## Sr2P(110) [Fd-3m, cubic], 11.0-Å-thick slab
r²SCAN+SOC results
work function: 2.7 eV

## RuIr2Co2, (0001)-oriented film, roughly 10 angstroms thick, using the ordered phase's crystallographic axes, outermost iridium atoms replaced by rhodium
DFT-PBEsol results
work function: 5.2 eV

## Ir2Rh(001) [Immm, orthorhombic], 12.1-Å-thick slab
HISS results
work function: 4.6 eV

## Ca2PtPd(110) [Fm-3m, cubic], 4.9-Å-thick slab
DFT-r2SCAN results
work function: 3.0 eV

## ScZrRh2 [Fm-3m], (110) surface, 9.1 Å film
HSEsol results
work function: 4.2 eV

## Mg6Ir2Rh, (0001)-oriented film, roughly 8 angstroms thick, using the ordered phase's crystallographic axes, outermost magnesium atoms replaced by mercury
HISS results
work function: 4.2 eV

## WMo2O8, neutral W_Mo defect in a sheet, supercell of 33 atoms
DFT-r2SCAN results
remark: doubtful
work function: 5.8 eV

## Cr3NAs [I4/mcm], (100) surface, 5.3 Å film
DFT-r2SCAN results
remark: doubtful: the cells may be in different spin or electronic states, so their differences needn't come from the stated change
work function: 3.5 eV

## Ag2V3S6Te(10-10) [P-62m, hexagonal], 9.4-Å-thick slab
SG4 results
work function: 4.5 eV

## CaNi4Sn6(001) [I-42m, tetragonal], 4.7-Å-thick slab
DFT-r2SCAN results
work function: 4.3 eV

## Ti5Zn4Al(101) [P4/mmm, tetragonal], 8.3-Å-thick slab
DFT-PBEsol results
work function: 3.9 eV

## LaNi2Ga(10-10) [P63/mmc, hexagonal], 10.8-Å-thick slab
r²SCAN+rVV10 results
work function: 3.5 eV

## YCuIn(10-10) [P-62m, hexagonal], 12.9-Å-thick slab
DFT (LDA) results
work function: 3.6 eV

## HfGe(001) [Fm-3m, cubic], 16.1-Å-thick slab
r²SCAN+SOC results
work function: 4.4 eV

## Mo2CSi(11-20) [P-6m2, hexagonal], 5.9-Å-thick slab
HISS results
work function: 4.0 eV

## HfMoGe(001) [Pnma, orthorhombic], 12.4-Å-thick slab
rev-vdW-DF2 results
work function: 4.4 eV

## Ag3TeSe4(010) [Pmn21, orthorhombic], 14.5-Å-thick slab
r²SCAN+SOC results
work function: 5.6 eV

## Hf2Co3Ge(10-10) [P63/mmc, hexagonal], 4.3-Å-thick slab
DFT-r2SCAN results
work function: 4.0 eV

## La3AuGa2 [P4/mmm], (110) surface, 5.3 Å film
WC results
work function: 2.1 eV

## Mg8La(110) [I4/mmm, tetragonal], 13.6-Å-thick slab
mBEEF results
work function: 3.5 eV

## NbRhAu [I4mm], (110) surface, 11.9 Å film
DFT (LDA) results
work function: 5.2 eV

## IrCo2Ag [R-3m], (11-20) surface, 5.3 Å film
DFT-r2SCAN results
work function: 4.5 eV

## Ca6AuSb2, (10-10) film, about 14 Å thick (on the ordered crystal's own axes)
DFT-PBEsol results
work function: 2.8 eV

## Pd4Au4Ag(100) [I4/mmm, tetragonal], 12.7-Å-thick slab
rev-vdW-DF2 results
work function: 5.3 eV